| Crystal | Space group | Functional | Remark | Effective mass of electrons [m_0] | measured |
|---|---|---|---|---|---|
| tetragonal BaTiO3 | P4mm | DFT (r2SCAN) | doubtful | 0.71 | electron mass = 6.5 m_e |